Formula, Symmetry, System, lab value, Theory, Remark, Result
TiCrSe3, R3c, -, -, DFT (PBE), -, volume 20 Å³/atom
cubic KLaTi2O6, Fm-3m, -, -, MS2, -, electron effective mass 0.58 m_e
tetragonal Pb2HfNbO6, P4/mmm, (110)-plane biaxial strain: +2.4%, -, MACE-MPA-0 (machine-learned potential), -, volume 14 Å³/atom
tetragonal LuBiAl2O6, P4/mmm, -, -, MACE-MPA-0 (machine-learned potential), -, formation energy -2.7 eV/atom
cubic monostrontium ruthenate, Pm-3m, under 6 GPa pressure, "SrRuO3 (orthorhombic perovskite, Pnma) at ambient pressure: saturation moment per atom 0.28 μB", DFT (PBEsol), not the ground state, magnetic moment 0.2 μB/atom
cubic Li3Zn, Fm-3m, -, -, DFT (PBEsol), -, density 2.222 g/cm³; mean distance to the nearest neighbour 2.755 Å; lattice constant a 6.363 Å; mean distance from the Zn site to its 8 nearest neighbours 2.755 Å
cadmium monosulfide, -, freestanding sheet, -, PBE0@PBE, -, calculated band gap 2.3 eV
Zr2Si2SO7, Cm, -, -, SevenNet-l3i5 (machine-learned potential), -, shear modulus (Hill average) 52.15 GPa; Young's modulus (Hill average) 134.3 GPa; Poisson's ratio (Hill average) 0.287; longitudinal speed of sound in a polycrystal 6.537 km/s; transverse speed of sound in a polycrystal 3.571 km/s; elastic Debye temperature 504.9 K